First-principles data

AgAu2GeSe4 (I222) by r²SCAN+rVV10 → volume 23.7 Å³/atom